{"compound": "Zr5TiN6", "space_group": "P-3m1", "system": "neutral interstitial O atom (O_{i}), 36-atom cell, chemical potentials of the pure elements", "method": "r2SCAN+rVV10", "formation energy E_f [eV]": -0.73}
{"compound": "TiAg3Zn12", "space_group": "P4/mmm", "system": "neutral Ag vacancy (site 2 of 2), 32-atom cell, from the pure elements", "method": "r2SCAN", "formation energy E_f [eV]": 0.69}
{"compound": "CaPt4Ge2", "space_group": "P42/mnm", "system": "(001) surface, 3.9 Å film", "method": "HSE06", "DOS within ~0.2 eV of EF [states/eV per atom]": 0.412}
{"compound": "MnRuCoSi", "space_group": "F-43m", "system": "neutral Co vacancy, 32-atom cell", "method": "r2SCAN", "remark": "doubtful", "DOS within ~0.4 eV of EF [states/eV per atom]": 0.499, "spin polarisation near the Fermi level [%]": 65.02, "total spin magnetic moment of the cell [μ_B]": 29.82, "highest spin moment of any atom [μ_B]": 3.374}